Task: estimate the HSE06 result for B_Se point defect in suspended monolayer 2H-WSe2 (remark: a lower bound, as the guest's own compounds aren't counted; not checked against measurements).
Answer: formation energy when neutral (W-rich, with B from α-B) 2.57 eV and formation energy when neutral (Se-rich, with B from α-B) 3.54 eV

Task: estimate the HSE06 result for an in-layer tungsten interstitial in freestanding single-layer 2H-WS2 biaxially compressed by 2% (remark: the same atoms are lower as another defect; not checked against measurements).
Answer: formation energy when neutral (from bcc W) 6.53 eV, formation energy when neutral (W-rich) 6.53 eV and formation energy when neutral (S-rich) 9.23 eV